First-principles data

compound, space group, method, result
rhombohedral F6 Mn1 Mo1, R-3, r2SCAN+U, site moments (Mn) 4.26 μB; site moments (Mo) -1.10 μB
tetragonal Ag1 Ba4 In1, P4/mmm, r²SCAN, magnetic moment 0.18 μB/atom
monoclinic Au1 Ba8 O2, C2/m, r2SCAN+rVV10, formation energy -1.15 eV/atom
rhombohedral Au12 Ca2 Cu5, R-3m, r²SCAN, states at the Fermi level 0.30 per eV per atom
monoclinic Br1 Fe1 O2 Sr1, C2/m, HSE06, calculated band gap 3.64 eV
tetragonal Ce1 Fe9 Si4, I4/mcm, r²SCAN, field gradient Vzz (Si) -2.04 ×10²¹ V/m²; field gradient's asymmetry (Si) 0.56
triclinic Np3 O14 Rb2 Te2, P-1, r2SCAN shifted to the HSE06 gap, refractive index at long wavelengths 1.87; electronic permittivity 3.50; refractive index at 589 nm 1.91; birefringence at long wavelengths 0.101; birefringence at 589 nm 0.115; Abbe number 27
orthorhombic Al6 Mg1 Rh5, Immm, r²SCAN, states at the Fermi level 0.30 per eV per atom